According to r²SCAN, tetragonal Y2Pd3GaSi4 (yttrium palladium gallium silicide) (P-4m2) has an average interband ε₂ between 800 and 2500 nm of 24. According to r²SCAN, rhombohedral Ca-Ag-Sn compound Ca3Ag8Sn (R3m) has an Im ε_inter at ħω = 0.5 eV of 131, an Im ε_inter at ħω = 0.75 eV of 77, an Im ε_inter at ħω = 1 eV of 51, an Im ε_inter at ħω = 1.25 eV of 36, an Im ε_inter at ħω = 1.5 eV of 22 and an Im ε_inter at ħω = 2 eV of 13. According to r²SCAN, monoclinic YAsP4 (P21/m) has an electron effective mass m* of 0.47 m0. At the r²SCAN level, tetragonal Fe-Pd compound FePd2 (I4/mmm) shows a DOS at the Fermi level of 0.49 per eV per atom. According to r2SCAN+rVV10, monoclinic Sc2GeTe4 (C2/m) has a me* at 3° from a of 0.23 m0, an electron effective mass along b of 0.43 m0 and an electron effective mass at 3° from c* of 0.54 m0. At the r²SCAN level, monoclinic Zr-Zn-In compound ZrZnIn (C2/m) shows an abs. cross section per particle volume (small sphere in water, 400–700 nm) of 15 μm²/μm³ and an abs. cross section per particle volume (small sphere in water, 700–1350 nm) of 6.3 μm²/μm³. At the r2SCAN+rVV10 level, triclinic C14H16CuN4O5 (P-1) shows a calculated bandgap energy of 1.42 eV. At the r²SCAN level, monoclinic RbTa(AsO4)2 (C2/m) shows an electric field gradient Vzz at Rb of -3.55 ×10²¹ V/m², a Rb quadrupolar asymmetry parameter ηQ of 0.59, an abs(CQ) for Rb of 11.5 MHz, a highest nuclear quadrupole resonance frequency of rubidium of 6.07 MHz, an electric field gradient Vzz at Ta of -7.41 ×10²¹ V/m² and a Ta quadrupolar asymmetry parameter ηQ of 0.99. At the r2SCAN+rVV10 level, monoclinic Na2InGaBr4 (sodium indium gallium bromide) (P2/m) shows an electron effective mass mn* (density of states) of 0.65 m0, an effective density of states in the conduction band at room temperature of 1.3e+19 per cm³, an energy separation to the next conduction band of 0.08 eV, an effective mass of holes of 1.1 m0, a valence-band density-of-states effective mass of 2.2 m0 and an effective density of states in the valence band at room temperature of 8e+19 per cm³. According to r²SCAN, tetragonal TlCu2Te2 (thallium copper telluride) (I4/mmm) has a dNN(Cu–Te) of 2.61 angstrom and a dNN(Tl–Te) of 3.60 angstrom. At the r²SCAN level, V2CrIr9 (P4/mmm) shows an average volume per atom of 13.8 A^3/atom. According to r²SCAN, tetragonal Ni-Cu-Au compound NiCu2Au (I4/mmm) has a 3d-projected electron count per Ni site in the occupied bands of 9.0, a centroid of the occupied Ni 3d PDOS (EF = 0) of -1.08 eV, a 3d-projected electron count per Cu site in the occupied bands of 9.8, a centroid of the occupied Cu 3d PDOS (EF = 0) of -2.57 eV, a 5d-projected electron count per Au site in the occupied bands of 9.7 and a centroid of the occupied Au 5d PDOS (EF = 0) of -5.07 eV. At the r2SCAN + spin-orbit coupling level, Ba2IrH5 (I4mm) shows a valence-band spin-splitting energy of 43 meV and a spin-orbit-induced spin splitting in the conduction band of 0.00 meV. At the r²SCAN level, hexagonal Sr2CuAgP2 (strontium copper silver phosphide) (P-6m2) shows a C11 of 149 GPa, a C12 of 48.5 GPa, a C13 of 31.2 GPa, a C33 of 94.9 GPa and a C44 of 38.3 GPa. According to r²SCAN, La6Ir3Se (P21/m) has a N(EF) with SOC of 0.59 per eV per atom. At the r2SCAN+U level, triclinic Co3Cr4(PO4)6 (P-1) shows a 3d-projected electron count per Co site in the occupied bands of 7.2, a normalized first moment of the occupied Co 3d projected density of states about the VBM of -2.62 eV, a 3d-projected electron count per Cr site in the occupied bands of 4.0, a normalized first moment of the occupied Cr 3d projected density of states about the VBM of -2.56 eV, a 3p-projected electron count per P site in the occupied bands of 1.0 and a normalized first moment of the occupied P 3p projected density of states about the VBM of -6.07 eV.